Computed values

Q: What does r2SCAN give for monoclinic RbPdPb (space group #11)?
A: The minimum over directions of the r2SCAN phonon-limited resistivity ρ at 300 K is 28.95 μΩ-cm, the resistivity ratio of the least conductive to the most conductive direction at the r2SCAN level is 68.74, the ρph(77 K) from Ziman's formula with r2SCAN is 14.62 μΩ-cm, the temperature coefficient of the phonon-limited resistivity at 300 K in r2SCAN is 0.337 % per K, the Drude mean free time of electrons at 300 K from the r2SCAN functional is 9.5 fs and the r2SCAN plasma frequency is 2.91 eV.

Q: What does r2SCAN give for L12 yttrium trialuminide?
A: The minimum over directions of the r2SCAN phonon-limited resistivity ρ at 300 K is 8.19 μΩ-cm, the resistivity ratio of the least conductive to the most conductive direction at the r2SCAN level is 1, the resistivity due to phonon scattering at 77 K, calculated with Ziman's formula is 0.86 μΩ-cm, the temperature coefficient of the phonon-limited resistivity at 300 K in r2SCAN is 0.39 % per K, the Drude mean free time of electrons at 300 K from the r2SCAN functional is 16.8 fs and the r2SCAN plasma frequency is 5.96 eV.

Task: estimate the r2SCAN result for tetragonal CaCoGeH (space group #129).
Answer: minimum over directions of the r2SCAN phonon-limited resistivity ρ at 300 K 25.82 μΩ-cm

Task: estimate the r2SCAN result for Pd4Cu3Zn (space group Im-3m).
Answer: minimum over directions of the r2SCAN phonon-limited resistivity ρ at 300 K 2.79 μΩ-cm, resistivity ratio of the least conductive to the most conductive direction at the r2SCAN level 1, ρph(77 K) from Ziman's formula with r2SCAN 0.47 μΩ-cm, temperature coefficient of the phonon-limited resistivity at 300 K in r2SCAN 0.358 % per K, Drude mean free time of electrons at 300 K from the r2SCAN functional 61.9 fs and r2SCAN plasma frequency 5.33 eV

Task: estimate the r2SCAN result for cubic Sc3BBi (space group #221).
Answer: minimum over directions of the r2SCAN phonon-limited resistivity ρ at 300 K 36.14 μΩ-cm, resistivity ratio of the least conductive to the most conductive direction at the r2SCAN level 1, ρph(77 K) from Ziman's formula with r2SCAN 4.82 μΩ-cm, temperature coefficient of the phonon-limited resistivity at 300 K in r2SCAN 0.38 % per K, electron momentum relaxation time at 300 K (Drude model) 14.1 fs and r2SCAN plasma frequency 3.10 eV

Task: estimate the r2SCAN result for tetragonal MgNi2B2 (space group #139).
Answer: minimum over directions of the r2SCAN phonon-limited resistivity ρ at 300 K 12.90 μΩ-cm, resistivity ratio of the least conductive to the most conductive direction at the r2SCAN level 1.28, resistivity due to phonon scattering at 77 K, calculated with Ziman's formula 1.20 μΩ-cm, temperature coefficient of the phonon-limited resistivity at 300 K in r2SCAN 0.456 % per K, Drude mean free time of electrons at 300 K from the r2SCAN functional 10.8 fs and r2SCAN plasma frequency 5.47 eV

Q: What does r2SCAN give for cubic LiMg2Ag (space group #225)?
A: The minimum over directions of the r2SCAN phonon-limited resistivity ρ at 300 K is 4.75 μΩ-cm, the resistivity ratio of the least conductive to the most conductive direction at the r2SCAN level is 1, the resistivity due to phonon scattering at 77 K, calculated with Ziman's formula is 0.65 μΩ-cm, the temperature coefficient of the phonon-limited resistivity at 300 K in r2SCAN is 0.38 % per K, the Drude mean free time of electrons at 300 K from the r2SCAN functional is 17.4 fs and the r2SCAN plasma frequency is 7.68 eV.

Q: What does r2SCAN give for orthorhombic MgIr4Al3 (space group #65)?
A: The minimum over directions of the r2SCAN phonon-limited resistivity ρ at 300 K is 1.58 μΩ-cm and the κel(300 K) is 444 W/mK.

Task: estimate the r2SCAN result for tetragonal Li2PtAu (space group #139).
Answer: minimum over directions of the r2SCAN phonon-limited resistivity ρ at 300 K 3.07 μΩ-cm, resistivity ratio of the least conductive to the most conductive direction at the r2SCAN level 3.33, ρph(77 K) from Ziman's formula with r2SCAN 0.75 μΩ-cm, temperature coefficient of the phonon-limited resistivity at 300 K in r2SCAN 0.363 % per K, Drude mean free time of electrons at 300 K from the r2SCAN functional 21.8 fs and r2SCAN plasma frequency 7.48 eV

Task: estimate the r2SCAN result for orthorhombic La4PtZn (space group #31).
Answer: minimum over directions of the r2SCAN phonon-limited resistivity ρ at 300 K 173.05 μΩ-cm, resistivity ratio of the least conductive to the most conductive direction at the r2SCAN level 1.76, ρph(77 K) from Ziman's formula with r2SCAN 49.98 μΩ-cm, temperature coefficient of the phonon-limited resistivity at 300 K in r2SCAN 0.338 % per K, Drude mean free time of electrons at 300 K from the r2SCAN functional 3.7 fs and r2SCAN plasma frequency 2.49 eV

Q: What does r2SCAN give for tetragonal RbCu2Te2 (space group #139)?
A: The minimum over directions of the r2SCAN phonon-limited resistivity ρ at 300 K is 28.79 μΩ-cm, the resistivity ratio of the least conductive to the most conductive direction at the r2SCAN level is 19.00, the ρph(77 K) from Ziman's formula with r2SCAN is 9.16 μΩ-cm, the temperature coefficient of the phonon-limited resistivity at 300 K in r2SCAN is 0.342 % per K, the Drude mean free time of electrons at 300 K from the r2SCAN functional is 13.1 fs and the r2SCAN plasma frequency is 2.98 eV.

Q: What does r2SCAN give for TiTa2C2 (space group R-3m)?
A: The minimum over directions of the r2SCAN phonon-limited resistivity ρ at 300 K is 13.69 μΩ-cm, the resistivity ratio of the least conductive to the most conductive direction at the r2SCAN level is 1.04, the ρph(77 K) from Ziman's formula with r2SCAN is 1.33 μΩ-cm, the temperature coefficient of the phonon-limited resistivity at 300 K in r2SCAN is 0.46 % per K, the electron momentum relaxation time at 300 K (Drude model) is 24.8 fs and the r2SCAN plasma frequency is 3.77 eV.